WCr2N3 in P-6m2
functional: PET-OMat-S (machine-learned potential)
G_VRH: 155.8 GPa
VRH Young's modulus: 379.4 GPa
second-order elastic constant C11: 462.2 GPa
second-order elastic constant C12: 85.87 GPa
second-order elastic constant C13: 68.52 GPa
second-order elastic constant C33: 667.5 GPa

InB3N4 in P-43m
functional: PET-MAD-S 1.6 (machine-learned potential)
G_VRH: 131.2 GPa
VRH Young's modulus: 341.6 GPa
second-order elastic constant C11: 466.4 GPa
second-order elastic constant C12: 198.8 GPa
second-order elastic constant C44: 129.5 GPa
ν_VRH: 0.302

rock-salt RbF in Fm-3m
functional: DFT-PBE
G_VRH: 12.84 GPa
VRH Young's modulus: 32.89 GPa
second-order elastic constant C11: 50.10 GPa
second-order elastic constant C12: 12.49 GPa
second-order elastic constant C44: 9.90 GPa
experiment: shear modulus = 12.84 GPa (rock salt, 295 K, Hill average of single-crystal constants, ultrasonic pulse), Young's modulus = 33.35 GPa (NaCl structure, polycrystal, 298 K, Voigt-Reuss-Hill average of single-crystal constants, from single-crystal elastic constants), C11 = 55.09 GPa (NaCl type, single crystal, 300 K, adiabatic), C12 = 12.5 GPa (rock salt, single crystal), C44 = 9.25 GPa (rocksalt)

Pb3HfTi2O9 in P4mm
functional: SevenNet-l3i5 (machine-learned potential)
G_VRH: 25.58 GPa
VRH Young's modulus: 66.71 GPa
second-order elastic constant C11: 194.0 GPa
second-order elastic constant C12: 85.79 GPa
second-order elastic constant C13: 60.59 GPa
second-order elastic constant C33: 33.98 GPa

Bi4PO4I in C2/m
functional: SevenNet-0 (machine-learned potential)
G_VRH: 28.83 GPa
VRH Young's modulus: 72.88 GPa

AuCuSnBi in P3m1
functional: PET-MAD-S 1.6 (machine-learned potential)
G_VRH: 25.94 GPa
VRH Young's modulus: 70.40 GPa
second-order elastic constant C11: 116.8 GPa
second-order elastic constant C12: 69.04 GPa
second-order elastic constant C13: 59.27 GPa
second-order elastic constant C33: 129.7 GPa

La2MnSiO6 in P-1
functional: SevenNet-l3i5 (machine-learned potential)
remark: not the ground state
G_VRH: 44.48 GPa
VRH Young's modulus: 122.0 GPa
ν_VRH: 0.371
longitudinal sound speed in the polycrystalline material: 5.866 km/s
speed of sound (shear waves, polycrystal): 2.653 km/s
Debye temperature from elastic constants: 389.0 K

Zr6PtZn in Pm-3
functional: SevenNet-0 (machine-learned potential)
G_VRH: 13.74 GPa
VRH Young's modulus: 39.45 GPa
second-order elastic constant C11: 118.3 GPa
second-order elastic constant C12: 93.07 GPa
second-order elastic constant C44: 14.57 GPa

SnCSi6 in R3m
functional: MACE-MPA-0 (machine-learned potential)
G_VRH: 28.54 GPa
VRH Young's modulus: 75.83 GPa
second-order elastic constant C11: 107.8 GPa
second-order elastic constant C12: 46.82 GPa
second-order elastic constant C13: 56.56 GPa
second-order elastic constant C33: 133.1 GPa

AlB5P6 in P-6m2
functional: GFN1-xTB (tight binding)
G_VRH: 23.26 GPa
VRH Young's modulus: 61.98 GPa
second-order elastic constant C11: 275.6 GPa
second-order elastic constant C12: 172.6 GPa
second-order elastic constant C13: 6.51 GPa
second-order elastic constant C33: 19.42 GPa

ordered InSb0.75P0.25 in P-43m
functional: AM05
G_VRH: 22.61 GPa
VRH Young's modulus: 58.07 GPa
second-order elastic constant C11: 65.81 GPa
second-order elastic constant C12: 34.33 GPa
second-order elastic constant C44: 28.82 GPa

ZrSi5N8 in F-43m
functional: PET-OMAD-S (machine-learned potential)
G_VRH: 130.0 GPa
VRH Young's modulus: 338.0 GPa
second-order elastic constant C11: 377.2 GPa
second-order elastic constant C12: 234.3 GPa
second-order elastic constant C44: 193.9 GPa

HfZr3O8 in Pmm2
functional: DFT-PBE
G_VRH: 43.01 GPa
VRH Young's modulus: 118.8 GPa

alpha-sodium cobalt oxide
functional: revPBE
G_VRH: 84.60 GPa
VRH Young's modulus: 210.4 GPa
second-order elastic constant C11: 296.2 GPa
second-order elastic constant C12: 86.12 GPa
second-order elastic constant C13: 67.77 GPa

Ga2AlBi3 in P6_3mc
functional: DFT-PBE
remark: doubtful
G_VRH: 21.27 GPa
VRH Young's modulus: 53.50 GPa
second-order elastic constant C11: 68.45 GPa
second-order elastic constant C12: 26.00 GPa
second-order elastic constant C13: 15.97 GPa
second-order elastic constant C33: 78.47 GPa

Hg3S2Se in P3m1
functional: Stillinger-Weber (force field)
G_VRH: 22.19 GPa
VRH Young's modulus: 59.50 GPa
second-order elastic constant C11: 94.98 GPa
second-order elastic constant C12: 47.93 GPa
second-order elastic constant C13: 44.20 GPa
second-order elastic constant C33: 97.87 GPa